Q: What does DFT (r2SCAN) give for Ni3InPbS2 (space group R-3m, no. 166)?
A: The bulk modulus is 78 GPa.

Task: estimate the DFT (r2SCAN) result for Ho2W3O12 (space group R-3c, no. 167).
Answer: volume 21.6 Å³ per atom

Q: What does DFT (r2SCAN) give for the (111) face of W3ReGa2C (space group Fd-3m, no. 227) (slab: large)?
A: The adsorption energy of N by r2SCAN is -1.67 eV, the adsorption energy of O by r2SCAN is -1.60 eV and the adsorption energy of N less that of O by r2SCAN is -0.08 eV.

Task: estimate the rev-vdW-DF2 result for SrSnF6 (space group R-3, no. 148).
Answer: energy of formation -3.15 eV per atom

Q: What does r2SCAN+rVV10 give for Na4Mg2Sn6B9N9Se16 (space group P3m1, no. 156)?
A: The energy of formation is -1.00 eV per atom.

Task: estimate the DFT (r2SCAN) result for the (131) surface of PrNiGe2 (space group Cmcm) (remark: on (131), nearest to Ni).
Answer: energy of CH4's fragments side by side in r2SCAN 0.48 eV

Task: estimate the DFT (r2SCAN) result for ZnMoO4 (space group Cmcm).
Answer: energy of formation -1.97 eV per atom
Measurements on ZnMoO4 (P-1) find a formation enthalpy of -1.9687 eV/atom.

Task: estimate the DFT (r2SCAN) result for Fe4GeTe (space group P-62m, no. 189).
Answer: density 7.01 g/cm³, energy above competing phases 152 meV/atom, cohesive energy 4.08 eV/atom and states at Fermi level 0.56 per eV per atom